Calculated properties

(110)-oriented zircon-type HfSiO4 surface, 9.4-Å-thick slab by HSE06@PBE → conduction band minimum below the vacuum level 2.97 eV
(010)-oriented ordered Zr0.5Ti0.5O2 surface in Pc, no. 7, 14.8-Å-thick slab by LDA → conduction band minimum below the vacuum level 4.82 eV
(11-20)-oriented GaAlNAs surface in P3m1, no. 156, 3.6-Å-thick slab by LDA → conduction band minimum below the vacuum level 3.33 eV
Sb2Te3 in R-3m, no. 166, nanosheet, 2 ML by PBEsol+D3(BJ) → conduction band minimum below the vacuum level 4.19 eV
(100)-oriented rutile SnO2 surface in P4_2/mnm, no. 136, 12.1-Å-thick slab by RPBE+D3 → conduction band minimum below the vacuum level 6.56 eV; vs experiment: SnO2 (P42/mnm): electron affinity 4.45 eV
(10-10)-oriented wurtzite MgO surface, 11.5-Å-thick slab by TPSS → conduction band minimum below the vacuum level 2.43 eV; vs experiment: MgO (Fm-3m): electron affinity 0.85 eV
(010)-oriented Ga2AlAs3 surface in Imm2, no. 44, 18.1-Å-thick slab by HSE06@PBE → conduction band minimum below the vacuum level 3.98 eV
(11-20)-oriented SrIn2P2 surface in P6_3/mmc, no. 194, 8.3-Å-thick slab by rev-vdW-DF2 → conduction band minimum below the vacuum level 3.50 eV